DFT results

| Compound | Symmetry | Case | Functional | Result |
|---|---|---|---|---|
| FeCoMnNi | Pmmm | - | DFT (PBEsol) | d_max from Co to its first coordination shell 2.450 angstrom |
| Au5As | R32 | - | DFT (PBEsol) | heat of formation 0.09 eV per atom |
| Ga2InSb3 | P3m1 | - | PBE+D3(BJ) | cell volume per atom 31.3 Å³/atom |
| fluorite-type PtAl2 | Fm-3m | - | RPBE | average DOS within approximately ±0.2 eV of the Fermi level 0.402 states/eV per atom; average Fermi velocity 9.857 10⁵ m/s |
| Ba2ZrPbO6 | Fm-3m | - | HSE06@PBE | calculated energy band gap 4.08 eV |
| Pb3Si3N8 | Pm | - | r2SCAN meta-GGA | calculated min. direct gap 0.497 eV |
| W2ZnAl | P4/mmm | - | SevenNet-l3i5 (machine-learned potential) | heat of formation 0.16 eV per atom |
| AlSbP2Br2 | P2/m | at 1 GPa | DFT (PBEsol) | average DOS within approximately ±0.2 eV of the Fermi level 0.233 states/eV per atom |